α-cristobalite SiO₂(101) with 4.9 Q3 silanols (single Si-OH) per nm², reaction O-TaCl4* + SiH4 → O-TaHCl3* + SiH3Cl (ligand swap with a co-reactant; following O-H* + TaCl5 → O-TaCl4* + HCl; the grafted Ta is bonded to one O and one OH of the surface), 1.63 nm² simulation cell; r²SCAN+rVV10; ΔE_ZPE of the intrinsic activation barrier (adsorbed state → TS) 0.01 eV; ΔE_ZPE of the TS with respect to the separated reactants 0.05 eV; ΔE_ZPE of adsorption, prior to reaction 0.03 eV; ZPE correction to the reaction energy, separated reactants → separated products 0.02 eV
Si(100)-(2×1), with one H on each dimer atom, etch step (*Si)2(*SiH)SiH + HF(g) + NH3(g) → (*Si)2(*SiH)SiF + H2(g) + NH3(g) (HF replacing H, with NH3 as the proton's relay), 1.18 nm² cell; r²SCAN+rVV10 (remark: the saddle covers only a later part of the step); change in zero-point energy from the adsorbed state to the transition state -0.07 eV; ZPVE correction to the saddle-point energy relative to isolated reactants 0.09 eV
otherwise H-covered Si(001)-2×1, with one Ga atom just under the site, reaction Ge2H6(g) → GeH3* + GeH3* (dissociative adsorption) at the two atoms of one dimer (bare Si and bare Si), 2.36 nm² cell; r²SCAN+rVV10; ΔE_ZPE of the intrinsic activation barrier (adsorbed state → TS) -0.08 eV; ΔE_ZPE of the TS with respect to the separated reactants -0.07 eV; ΔE_ZPE of adsorption, prior to reaction 0.01 eV
H-covered Si(001)-(2×1) whose reaction site has one P atom directly underneath, reaction H* + H* → H2(g) (recombinative desorption) at neighbouring atoms of two dimers in one row (Si-H and Si-H), 2.36 nm² simulation cell; r²SCAN+rVV10; change in activation barrier due to zero-point energy -0.15 eV; ZPE correction to the reaction energy, with separated products as the final state -0.16 eV
otherwise bare Ge(001)-(2×1), reaction SnCl3* → SnCl2* + Cl* (decomposition of an adsorbed fragment; the group's Cl moves to a surface Ge atom that is bonded to its site, and its Sn atom bonds to a surface Ge atom that is bonded to its site) at neighbouring atoms of two dimers in one row (Ge-SnCl3 and Ge-Cl), 2.56 nm² simulation cell; r²SCAN+rVV10 (remark: the initial surface has a lower form; the reference surface relaxed to a lower form; the saddle covers only part of the step; the saddle may be that of another motion; the surface rearranged as it relaxed); change in activation barrier due to zero-point energy 0.00 eV
ZrF₄ (β polymorph), (100) surface, ligand transfer F* + TiCl4 → Cl* + TiFCl3, which hands Cl to a top Zr atom (originally bonded to 6 F), in-plane supercell area: 1.54 nm2; r²SCAN+rVV10 (remark: the saddle may be that of another motion); change in zero-point energy from the adsorbed state to the transition state -0.01 eV; ZPVE correction to the saddle-point energy relative to isolated reactants 0.03 eV
hydroxylated m-ZrO₂(1̄11), OH_br density = 4.5 nm⁻² (br = bridging), reaction O-H* + Zr(NMe2)4 → O-Zr(NMe2)3* + HNMe2 (first ligand exchange), 1.33 nm² simulation cell; r²SCAN+rVV10; ΔE_ZPE of the intrinsic activation barrier (adsorbed state → TS) -0.13 eV; ΔE_ZPE of the TS with respect to the separated reactants -0.05 eV; ΔE_ZPE of adsorption, prior to reaction 0.07 eV; ZPE correction to the reaction energy, separated reactants → separated products 0.02 eV
β-Si3N4(0001) with 6.0 NH2 and 6.0 NH per nm², reaction N-H* + AlMe2Cl → N-AlMeCl* + CH4 (first ligand exchange), 1.50 nm² cell; r²SCAN+rVV10; ΔE_ZPE of the intrinsic activation barrier (adsorbed state → TS) -0.13 eV; ΔE_ZPE of the TS with respect to the separated reactants -0.05 eV; ΔE_ZPE of adsorption, prior to reaction 0.08 eV; ZPE correction to the reaction energy, separated reactants → separated products 0.00 eV
bare GaAs (001) slab with a c(4×4)β surface reconstruction, reaction Ga(CH3)3(g) → Ga(CH3)2* + CH3* (dissociative adsorption) at the two atoms of one dimer (bare As and bare As), the block's central dimer, A_cell = 1.28 nm²; r²SCAN+rVV10; ΔE_ZPE of the intrinsic activation barrier (adsorbed state → TS) 0.01 eV; ΔE_ZPE of the TS with respect to the separated reactants 0.05 eV; ΔE_ZPE of adsorption, prior to reaction 0.04 eV; ZPE correction to the reaction energy, separated reactants → product 0.10 eV
pristine InP(110), reaction Ga(CH3)3(g) → Ga(CH3)2* + CH3* (dissociative adsorption; Ga(CH3)2 goes to the P atom and CH3 to the In atom) at two bonded surface atoms (bare In and bare P), computational cell spanning 1.47 nm^2; r²SCAN+rVV10; ΔZPE‡ relative to the adsorbed pre-reaction complex 0.01 eV; change in zero-point energy from the separated reactants to the transition state 0.05 eV; ΔE_ZPE for reactant adsorption before reaction 0.04 eV; zero-point correction to the reaction energy (from the separated reactants to the product) 0.04 eV
H-covered Si(001)-(2×1) with rebonded SB step edges, apart from the reacting sites, reaction SiH2Cl2(g) → SiH2Cl* + Cl* (dissociative adsorption) at two neighbouring rebonded atoms at a step's foot (bare Ge and bare Ge), 4.73 nm² simulation cell; r²SCAN+rVV10; ΔE_ZPE of the intrinsic activation barrier (adsorbed state → TS) -0.02 eV; ΔE_ZPE of the TS with respect to the separated reactants -0.02 eV; ΔE_ZPE of adsorption, prior to reaction 0.00 eV; ZPE correction to the reaction energy, separated reactants → product 0.01 eV
clean Si(001)-(2×1) with one As atom in the nearest equivalent top-layer site not bonded to the reaction site, reaction PH3(g) → PH2* + H* (dissociative adsorption) at the two atoms of one dimer (bare Si and bare Si), 2.36 nm² simulation cell; r²SCAN+rVV10 (remark: the adsorbed state is at another site); ΔE_ZPE of the intrinsic activation barrier (adsorbed state → TS) -0.09 eV; ΔE_ZPE of adsorption, prior to reaction 0.09 eV
(010)-oriented β-Ga₂O₃ with a hydroxylated surface, 5.8 terminal and 5.8 bridge-bonded OH per nm², reaction (O)2GaMe* + H2O → (O)2Ga(OH)* + CH4 (co-reactant's ligand exchange; following O-H* + GaMe3 → O-GaMe2* + CH4 and then O-H* + O-GaMe2* → (O)2GaMe* + CH4; the grafted Ga is bonded to two O and two OH of the surface), 1.37 nm² simulation cell; r²SCAN+rVV10; ΔE_ZPE of the intrinsic activation barrier (adsorbed state → TS) -0.13 eV; ΔE_ZPE of the TS with respect to the separated reactants 0.00 eV; ΔE_ZPE of adsorption, prior to reaction 0.14 eV; ZPE correction to the reaction energy, separated reactants → separated products 0.05 eV
bare Cu(111) surface, reaction SiH2Cl* → SiH2* + Cl* (further dissociation; following SiH2Cl2 → SiH2Cl* + Cl*; the grafted Si is bonded to three Cu of the surface), 0.88 nm² simulation cell; r²SCAN+rVV10; change in activation barrier due to zero-point energy -0.03 eV; zero-point correction to ΔE_rxn -0.03 eV
bare Ru(0001) surface, reaction SiH2* → SiH* + H* (further dissociation; following SiH4 → SiH3* + H* and then SiH3* → SiH2* + H*; the grafted Si is bonded to three Ru of the surface), 1.01 nm² simulation cell; r²SCAN+rVV10 (remark: a ligand had already left the adsorbed group, unlike in the equation; the saddle may be that of another motion; the starting fragment isn't quite the equation's); change in activation barrier due to zero-point energy -0.05 eV
Al(111) with a terrace Br coverage of 3.6 nm⁻², etch step *AlBr + *Br → AlBr2(g) (the Al is an adatom, and takes Br from the terrace), in-plane supercell area: 1.10 nm2; r²SCAN+rVV10 (remark: the saddle may be that of another motion); ΔZPE from the path's initial state to the transition state -0.01 eV
bare alpha-Al₂O₃(0001), ligand transfer O* + NbCl5 → O-NbCl4* + Cl*, which hands Cl to a top Al atom (originally bonded to 3 O), in-plane supercell area: 1.37 nm2; r²SCAN+rVV10; change in zero-point energy from the adsorbed state to the transition state -0.01 eV; ZPVE correction to the saddle-point energy relative to isolated reactants 0.01 eV; zero-point vibrational energy correction to the adsorption energy before reaction 0.02 eV; ZPE correction to the reaction energy (separated reactants → product) 0.01 eV
clean (110) surface of GaSb, reaction Mg (adatom) + Ga (top layer) → Mg (top layer) + Ga (adatom) (an adatom's exchange into the top layer), 1.58 nm² simulation cell; r²SCAN+rVV10; change in activation barrier due to zero-point energy -0.01 eV; zero-point correction to ΔE_rxn -0.01 eV
H/4H-SiC(0001) at a coverage of one H on every surface Si site, etch step (*C)3SiH + H2O(g) + H2O(g) → (*C)3Si(OH) + H2(g) + H2O(g) (H2O replacing H, with a second H2O as the proton's relay), lateral cell size: 0.98 nm²; r²SCAN+rVV10 (remark: on the hexagonally stacked one of this polytype's two terraces); vibrational zero-point correction to ΔE‡ with respect to the pre-reaction adsorption complex -0.04 eV; ΔE_ZPE of the transition state vs. separated reactants 0.06 eV; zero-point energy correction to the co-adsorption energy of the two reactant molecules 0.11 eV; ZPE correction to the reaction energy (separated reactants → separated products) -0.15 eV
clean (001) facet of m-HfO₂, etch step CCl4(g) → CCl3 (near the surface, with no covalent bond to it) + Cl (on 2 Hf), where the CCl3 is held as a cation (CCl4 breaking its C-Cl bond), in-plane supercell area: 1.06 nm2; r²SCAN+rVV10 (remark: the surface is metastable, as it has a lower form); change in zero-point energy from the adsorbed state to the transition state -0.01 eV; ZPVE correction to the saddle-point energy relative to isolated reactants 0.01 eV; zero-point vibrational energy correction to the adsorption energy before reaction 0.02 eV
AlN(0001), with three F for every four top Al atoms, etch step *AlF2 + HF(g) → *AlF2-F + H (on 1 N) (HF splitting its H-F bond), lateral cell size: 1.00 nm²; r²SCAN+rVV10 (remark: the polar slab has an unscreened field); vibrational zero-point correction to ΔE‡ with respect to the pre-reaction adsorption complex -0.07 eV; ΔE_ZPE of the transition state vs. separated reactants 0.02 eV; ΔZPE_ads (before reaction) 0.09 eV
bare Mo(110) surface, reaction H2 → H* + H* (dissociative adsorption), 1.12 nm² simulation cell; r²SCAN+rVV10; ΔE_ZPE of the intrinsic activation barrier (adsorbed state → TS) -0.08 eV; ΔE_ZPE of the TS with respect to the separated reactants 0.00 eV; ΔE_ZPE of adsorption, prior to reaction 0.08 eV; ZPE correction to the reaction energy, separated reactants → product 0.07 eV
uncovered MgO (100) crystal face, etch step NF3(g) → F (on 1 Mg) + NF2 (on 3 Mg and 1 O) (NF3 breaking its N-F bond), lateral cell size: 1.41 nm²; r²SCAN+rVV10; vibrational zero-point correction to ΔE‡ with respect to the pre-reaction adsorption complex -0.06 eV; ΔE_ZPE of the transition state vs. separated reactants -0.03 eV; ΔZPE_ads (before reaction) 0.03 eV; zero-point energy correction to the reaction energy relative to the separated reactants 0.01 eV
TiN(100) surface, no adsorbates or surface termination groups, reaction H2 → H* + H* (dissociative adsorption), 1.16 nm² simulation cell; r²SCAN+rVV10; ΔE_ZPE of the intrinsic activation barrier (adsorbed state → TS) -0.03 eV; ΔE_ZPE of the TS with respect to the separated reactants 0.07 eV; ΔE_ZPE of adsorption, prior to reaction 0.11 eV; ZPE correction to the reaction energy, separated reactants → product 0.15 eV